First-principles data

amorphous 1:4:1 indium-gallium-zinc oxide, Ga atom (bonded to 5 O; 3.88 Å from the defect) at interstitial H (charge +1; as a hydroxyl; nearest metals Ga at 2.5 Å, In at 2.7 Å, Ga at 2.8 Å, In at 3.1 Å and Ga at 3.2 Å) by r2SCAN (remark: not checked against measurements; a learned potential made the glass; without the cell's charged background, about 0.2 eV higher per unit of positive charge; with the core hole its sign may differ) => Ga 1s BE shift (initial state only) vs. mean Ga BE of the defect-free film 0.17 eV, Ga 1s binding energy shift without final-state effects, relative to the same atom in the absence of the defect 0.07 eV
amorphous Ga2O3, Ga atom (bonded to 4 O; 3.99 Å from the defect) at interstitial H (charge -1; as a hydroxyl; nearest metals Ga at 2.4 Å, Ga at 2.4 Å, Ga at 2.5 Å, Ga at 2.8 Å and Ga at 3.2 Å) by r2SCAN (remark: not checked against measurements; a learned potential made the glass; metals trap two of the electrons, and in HSE06 such forms are almost never as stable as charge +1; includes a lasting rearrangement of the glass; without the cell's charged background, about 0.2 eV higher per unit of positive charge; with the core hole its sign may differ) => Ga 1s BE shift (initial state only) vs. mean Ga BE of the defect-free film -0.01 eV, Ga 1s binding energy shift without final-state effects, relative to the same atom in the absence of the defect 0.07 eV
amorphous In-Ga-Zn oxide (In:Ga:Zn = 2:1:2), Ga atom (bonded to 4 O; 3.27 Å from the defect) at interstitial H (charge -1; as a hydroxyl; nearest metals Ga at 2.3 Å, In at 2.4 Å, In at 2.6 Å, Zn at 2.7 Å and In at 2.9 Å) by r2SCAN (remark: not checked against measurements; a learned potential made the glass; metals trap two of the electrons, and in HSE06 such forms are almost never as stable as charge +1; without the cell's charged background, about 0.2 eV higher per unit of positive charge; with the core hole its sign may differ) => Ga 1s BE shift (initial state only) vs. mean Ga BE of the defect-free film 0.22 eV, Ga 1s binding energy shift without final-state effects, relative to the same atom in the absence of the defect 0.09 eV
amorphous 1:3:6 indium-gallium-zinc oxide, Ga atom (bonded to 4 O; 3.05 Å from the defect) at interstitial H (charge -1; as H on metal; nearest metals Zn at 1.7 Å, Zn at 1.7 Å, Ga at 2.6 Å, Zn at 2.7 Å and Ga at 3.0 Å) by r2SCAN (remark: not checked against measurements; a learned potential made the glass; usually not the lowest form at this charge; without the cell's charged background, about 0.2 eV higher per unit of positive charge; with the core hole its sign may differ) => Ga 1s BE shift (initial state only) vs. mean Ga BE of the defect-free film -0.10 eV, Ga 1s binding energy shift without final-state effects, relative to the same atom in the absence of the defect -0.09 eV